V3P2Se3 [P-62m, no. 189] by LDA -> density of states within about 0.2 eV of the Fermi level 0.853 states/eV per atom, spin polarisation near the Fermi level 17.13 %, largest spin moment on one atom 0.782 μB